DFT results

LAK on r²SCAN geometries gives an In atom (bonded to 6 O; 2.72 Å from the defect) at interstitial H (charge +1; as a hydroxyl; nearest metals In at 2.7 Å, In at 2.7 Å, Ga at 2.9 Å, In at 3.6 Å and Ga at 4.0 Å) in InGaZnO<sub>4</sub> (amorphous, low density, 5.53 g/cm³) (remark: such values missed their lab check, which had only other elements; a learned potential made the glass) a ¹¹⁵In quadrupolar coupling constant C_Q of 214 MHz.

LAK on r²SCAN geometries predicts that an In atom (bonded to 5 O; 3.91 Å from the defect) (the lower in coupling of 2 such) at an O vacancy (charge 0; the missing O was bonded to 2 In and 3 Zn; nearest metals Zn at 2.0 Å, In at 2.0 Å, Zn at 2.1 Å, In at 2.2 Å and Zn at 2.5 Å) in In-Zn-O in the amorphous phase (In:Zn at. ratio 1:2) (remark: such values missed their lab check, which had only other elements; a learned potential made the glass; it may ionize in a larger cell) has a ¹¹⁵In quadrupolar coupling constant C_Q of -195 MHz.

HSE06 on r²SCAN geometries gives an In atom (bonded to 5 O; 3.90 Å from the defect) at interstitial H (charge -1; as H on metal; nearest metals Zn at 1.7 Å, In at 2.0 Å, Zn at 2.7 Å, In at 2.8 Å and In at 3.2 Å) in amorphous In-Zn oxide (In:Zn = 2:1) (remark: such values missed their lab check, which had only other elements; a learned potential made the glass; usually not the lowest form at this charge) a ¹¹⁵In quadrupolar coupling constant C_Q of -216 MHz.

HSE06 on r²SCAN geometries predicts that an In atom (bonded to 5 O at 2.08 to 2.35 Å) in amorphous 1:1:2 indium-gallium-zinc oxide (defect-free, quenched sample 4) (remark: such values missed their lab check, which had only other elements; a learned potential made the glass) has a ¹¹⁵In quadrupolar coupling constant C_Q of -262 MHz.

r2SCAN predicts that an In atom (with a share of the trapped electrons; neighbours O at 2.11, 2.11, 2.17 and 2.22 Å; nearest metal In at 3.11 Å; 1.99 Å from the defect) at an O vacancy (charge 0; the missing O was bonded to 4 In; nearest metals In at 2.0 Å, In at 2.0 Å, In at 2.4 Å, In at 2.7 Å and In at 4.0 Å) in non-crystalline In<sub>2</sub>O<sub>3</sub> (remark: such values missed their lab check, which had only other elements; a learned potential made the glass; it may ionize in a larger cell; the sign means little, as η is near 1) has a ¹¹⁵In quadrupolar coupling constant C_Q of -77 MHz and a η (EFG) of 0.97.

r2SCAN gives an In atom (neighbours O at 2.11, 2.13, 2.14, 2.18, 2.22 and 2.28 Å; nearest metal In at 3.16 Å; 2.71 Å from the defect) at interstitial H (charge +1; as a hydroxyl; nearest metals In at 2.4 Å, Ga at 2.7 Å, In at 2.7 Å, In at 2.8 Å and In at 2.9 Å) in In-Ga-O in the amorphous phase (In:Ga at. ratio 3:1) (remark: such values missed their lab check, which had only other elements; a learned potential made the glass) a ¹¹⁵In quadrupolar coupling constant C_Q of 185 MHz and a η (EFG) of 0.69.

HSE06 on r²SCAN geometries gives an In atom (bonded to 6 O; 3.35 Å from the defect) at interstitial H (charge -1; as H on metal; nearest metals In at 1.9 Å, In at 1.9 Å, In at 2.5 Å, In at 2.8 Å and Zn at 3.3 Å) in amorphous 5:1:3 indium-gallium-zinc oxide (remark: such values missed their lab check, which had only other elements; a learned potential made the glass; usually not the lowest form at this charge) a ¹¹⁵In quadrupolar coupling constant C_Q of -190 MHz.

LAK on r²SCAN geometries gives an In atom (bonded to 6 O; 2.71 Å from the defect) at an O vacancy (charge 0; the missing O was bonded to 4 In; nearest metals In at 1.7 Å, In at 1.9 Å, In at 2.4 Å, In at 2.7 Å and In at 3.5 Å) in amorphous 4:1:1 indium-gallium-zinc oxide (remark: such values missed their lab check, which had only other elements; a learned potential made the glass) a ¹¹⁵In quadrupolar coupling constant C_Q of 232 MHz.